Compound, Symmetry, Functional, Formation energy per atom [eV per atom]
HfPt₃B, #221, RPA@r²SCAN, -0.4
Na2CdI4, Cmmm, r²SCAN+D3(BJ)-ATM, -1.4